Simulation summary

[ωB97X-D3(BJ)] gaseous GaOI⁺, doublet, cation of: iodooxogallium: zero-point energy EZP = 0.081 eV
[ωB97M-V//ωB97X-D3(BJ)] the gas-phase ion-pair formation e⁻ + InCl3(CO) → InCl2(CO)⁺ + Cl⁻ + e⁻ (remark: not checked against measurements): reaction threshold energy from thermochemistry at 0 K = 7.87 eV
[r2SCAN+rVV10] Ga/Cl co-substituted rutile TiO2 (2 Ti-site Ga and 2 O-site Cl per 8 f.u.), lowest arrangement found, stress-free, space group Cm, the ideal rutile cell's axes a ≤ b (remark: not checked against measurements; the cell is polar, so this may be a frozen ferroelectric's response; undoped rutile TiO2 comes out much too soft; includes local shifts around the defects): ionic polarization calculated from formal charges = 23.2 μC/cm²
[PBEsol] Rh monomer at an A step (square microfacet) on Ir(111): E(step foot) − E(terrace) = -1.513 eV
[HSE06] zinc-blende gallium arsenide, phosphorus substituting for gallium (P_{Ga}), charge +1, spin 1/2, about C3v symmetry, nucleus: As with 4 Ga at 2.45 to 2.46 Å, 3.99 Å from the atom with the most spin, mean of 6 alike (remark: the isotropic part lacks core polarization; in a test radical the isotropic part was over 25% off the all-electron value): isotropic hyperfine coupling to arsenic-75 = 44.5 MHz, b(⁷⁵As) (anisotropic hf term, A∥ = a + 2b) = 3.32 MHz
[ωB97M-V//ωB97X-D3(BJ)] gas-phase dissociation SnMe3(NHMe)⁺ → SnMe2(NHMe)⁺ + CH3 (remark: not checked against measurements): dissociation energy D_0 = 1.47 eV
[r2SCAN-D4//ωB97X-D3(BJ)] the gas-phase dissociation GaF3(C2H4) → GaF3 + C2H4 (remark: not checked against measurements): bond dissociation energy at 0 K = 0.77 eV
[r2SCAN+rVV10] layered hexagonal (held flat) Al0.75Sc0.25N with Y on 8.33% of the cation sites, clamped to the wurtzite phase's (0001) plane at +1% biaxial strain, one quasi-random Al32Sc12Y4N48 cell: average effective coordination number of N = 3.7, mean bond length at N sites = 1.934 Å
[HSE06] V_O with 2 added H near the a-HfO2/a-InGaZn4O7 interface, 1.8 Å into the amorphous HfO2 from interface 1 (remark: one site in one model; the defect moves or rebonds away from this site; a lower structure may be missing; the passivant doesn't stay bonded at the defect; not checked against measurements): binding energy relative to 2 separated H interstitials 4.7 Å deep in amorphous HfO2 (positive for binding), with the Fermi level at the a-InGaZn4O7 VBM = -2.24 eV, Eb (positive = bound) vs. 2 isolated interstitial H atoms 4.7 Å into a-HfO2, EF at midgap of a-InGaZn4O7 = -2.24 eV, E_bind (>0 if bound) with respect to 2 separate H_i at 4.7 Å inside a-HfO2, EF at the a-InGaZn4O7 conduction-band minimum = -2.24 eV
[DD-r2SCAN + one-dimensional multiphonon theory with HSE06 coupling] diamond cubic silicon (Fd-3m), substitutional gallium impurity next to carbon at an interstitial site (Ga_{Si}–C_{i}), net spin 0 μB at charge +1 and 1 μB at charge 0, in a metastable form at charge +1 (remark: one charge would lose its carrier to a band; such values missed their lab check badly, and real capture can be far faster): hole capture cross section by direct multiphonon emission at 300 K for the defect in charge state 0 = 5.3e-18 cm²
[r2SCAN+rVV10] wurtzite AlN alloyed with Ca and Hf at 8.33% and 8.33% of the cation sites, respectively, (0001) film at +1% biaxial strain, one quasi-random Al40Ca4Hf4N48 cell: crystallographic density = 4.008 g/cm³, effective frequency of polar phonons polarized perpendicular to c = 605 cm^-1, effective polar phonon frequency along c = 528 cm^-1
[LAK ΔSCF on r2SCAN geometries] amorphous InGaZnO4 of low density (5.24 g/cm³), Zn atom (neighbours O at 1.80, 1.89 and 2.10 Å; nearest metal Ga at 2.63 Å; 2.49 Å from the defect) at an O vacancy (charge +2; the missing O was bonded to 2 Ga and 2 Zn; nearest metals Zn at 1.8 Å, Zn at 2.5 Å, Ga at 2.5 Å, Ga at 2.6 Å and Zn at 3.5 Å) (remark: not checked against measurements; a learned potential made the glass; includes a lasting rearrangement of the glass; without the cell's charged background, about 0.2 eV higher per unit of positive charge): core-electron binding energy shift ΔCEBE of Zn 2p from the Zn mean in the defect-free film = 0.92 eV